compound; space group; functional; result
Ba3Cu2Cd2Sb4; P-3m1; r²SCAN+rVV10; "electron occupation of the 5p subshell per barium atom 6.0; occupied Ba 5p band center relative to the valence band maximum -13.96 eV; electron occupation of the 3d subshell per copper atom 9.9; occupied Cu 3d band center relative to the valence band maximum -2.84 eV; electron occupation of the 4d subshell per cadmium atom 10; occupied Cd 4d band center relative to the valence band maximum -9.35 eV"
Rb3H2I3; P-1; r²SCAN+rVV10; "electron occupation of the 4p subshell per rubidium atom 6.0; occupied Rb 4p band center relative to the valence band maximum -10.00 eV; electron occupation of the 1s subshell per hydrogen atom 1.0; occupied H 1s band center relative to the valence band maximum -5.72 eV; electron occupation of the 5p subshell per iodine atom 5.7; occupied I 5p band center relative to the valence band maximum -0.74 eV"
CaY2Cu6; P6/mmm; r²SCAN; "electron occupation of the 4d subshell per yttrium atom 2.2; yttrium 4d band centre (filled states only, Fermi level at zero) -2.38 eV; electron occupation of the 3d subshell per copper atom 9.8; copper 3d band centre (filled states only, Fermi level at zero) -3.18 eV"
Sc3FeC3; Cmcm; r²SCAN; "electron occupation of the 3d subshell per scandium atom 1.8; electron occupation of the 3d subshell per iron atom 6.6; iron 3d band centre (filled states only, Fermi level at zero) -3.26 eV; electron occupation of the 2p subshell per carbon atom 3.4; carbon 2p band centre (filled states only, Fermi level at zero) -2.90 eV"